Simulation summary

OH-terminated a-InGaZnO4 (rearranged) after substitution of F for 0.9 OH per nm², surface unit cell of 1.16 nm² / r2SCAN+rVV10 (remark: from a provisional projection; one patch of a glass that a learned potential made) / mean ICOHP of the intact Ga–O back bonds before modification, for surface Ga bonded to 1 F of the added atoms: -6.12 eV / mean ICOHP of the intact Ga–O back bonds after modification, for surface Ga bonded to 1 added F: -6.27 eV
the reactant complex of the gas-phase reaction Ru(C2H5)Cp(CO)2 + Si(O)(OSiH3)3 → Ru(C2H4)Cp(CO)2 + Si(OH)(OSiH3)3, doublet; second reactant: a molecular model of a non-bridging oxygen, which is an Si-O radical; surface modeled: silica / PW6B95-D3(BJ)//ωB97X-D3(BJ) (remark: not checked against measurements) / ΔH(298 K) relative to separated reactants: -110.7 kJ mol⁻¹
excess oxygen atom in a-Ti42Si8N50, in one cell, at the most stable site, with nearby atoms Si 1.66, Ti 1.91, Ti 2.32 Å away / DFT-r2SCAN (remark: a learned potential made the glass) / net Bader charge of the oxygen atom: -1.47 e / approximate partial atomic volume of oxygen: 3.8 Å3 / greatest distance moved by a host atom (one of the silicon atoms): 0.30 Å
aniline adsorbed on θ-TaN(0001), with a full layer of NH in the places of the next N, adsorbed without dissociation, 1.12/nm² / vdW-DF2 (remark: not checked against measurements; an idealized termination) / adsorption energy, negative when adsorption is favourable: -0.51 eV
polar orthorhombic (Pca21) Hf0.5Zr0.5O2 with S on 6.25% of the anion sites, cell and ions relaxed to zero stress, single Hf16Zr16O60S4 SQS cell / r2SCAN+rVV10 / average Born effective charge of Hf: 5.24 e / average Born effective charge of Zr: 5.33 e / average Born effective charge of O: -2.69 e / average Born effective charge of S: -1.98 e
amorphous MoO3, OH coverage 4.1 nm⁻² (native MoOx model), reaction O-[C3H9Si]* + Hf(NMe2)4 → O-Hf(NMe2)3* + [C3H9Si]NMe2 (Hf(NMe2)4 = tetrakis(dimethylamido)hafnium) at a full inhibitor layer of (dimethylamino)trimethylsilane (bound by SiMe3(NMe2) + H* → SiC3H9* + C2H7N; 2.7 per nm²), less one molecule per cell,, 1.46 nm² surface unit cell / rev-vdW-DF2//r2SCAN+rVV10 (remark: not checked against measurements; may be too low, as electrons probably enter the slab's coarsely sampled conduction band; one patch of a glass that a learned potential made) / energy change of reaction from isolated reactants to adsorbed products: -0.20 eV
Ni atom inserted into amorphous SiO2, E_F = E_CBM − E_g/2 / DFT-r2SCAN (remark: not checked against measurements; a learned potential made the glass) / preferred charge state: 1 e
pristine Ru(0001) compared to a-SiO2 with a surface OH density of 4.1 per nm², initial uptake of bis(cyclopentadienyl)ruthenium after the inhibitor aniline (100 Pa; a full layer wherever it stays), gas-phase precursor at a pressure of 10 Pa / transition-state theory on optB88-vdW//r2SCAN+rVV10 (no better than guessing on published processes) (remark: r2SCAN+rVV10 missed its lab check on sticking probabilities; first steps on ideal surfaces, not a film's selectivity; one patch of a glass that a learned potential made; the slab has a lower form; this approach missed its lab check on selectivity; uptake on Ru(0001) may be too high) / log10(R_Ru(0001)/R_SiO2) for uptake at 150 °C: 14.4 / log10(R_Ru(0001)/R_SiO2) for uptake at 250 °C: 11.2 / log10(R_Ru(0001)/R_SiO2) for uptake at 350 °C: 8.8
the second transition state in the aqueous cleavage of the Si-N bond of Si(NH2)-NH at a corner of the cage Si4(NH)6, whose other corners bear H (a cluster model of silicon nitride) by water (helped by H3PO4), 3 further explicit waters, etchant at 1 mol/L, associative path; at this point: Si-N breaks and H transfer / B3LYP-D4/C-PCM / length of the Si–N bond to the leaving group: 2.329 Å / imaginary frequency (absolute value): 117 cm-1
the gas-phase dissociative ionization e⁻ + GeH2(vinyl) → GeH2 + C2H3⁺ + 2 e⁻ / PBE0-D3(BJ)//ωB97X-D3(BJ) (remark: not checked against measurements) / thermochemical threshold at 0 K: 11.33 eV
electron-attachment-induced NH2 loss from gas-phase ZnCl(NH2) giving ZnCl⁻ / r2SCAN-D4//ωB97X-D3(BJ) (remark: not checked against measurements) / thermochemical threshold at 0 K: 1.28 eV
reaction SbOF2(g) → SbOF(g) + F(g) / CCSD(T)//ωB97X-D3(BJ) (remark: not checked against measurements) / ΔE_diss(0 K): 2.90 eV